First-principles data

Within DFT (r2SCAN), calcium copper iridium oxide (Ca₂CuIrO₆) (space group P1̄) is found to have a magnetic moment per atom of 0.00 μ_B/atom. lithium magnesium tin sulfide (Li₂MgSnS₄) (space group Pmn2₁) was studied in r²SCAN+rVV10, where its magnetic moment per atom equals 0.00 μ_B/atom. rubidium chromium bromide (RbCrBr₃) (space group Pm3̄m) was studied in r²SCAN+rVV10, where its magnetic moment per atom equals 0.80 μ_B/atom. Within DFT (r2SCAN), PbVO3 (space group P4/nmm) (remark: the magnetic order is undecided) is found to have a magnetic moment per atom of 0.00 μ_B/atom.